Compound; Space group; Functional; Average nearest-neighbor distance around Cu (CN = 12) [Å]
Mn4Co2CuAuAl8; Fmmm, no. 69; PBEsol; 2.651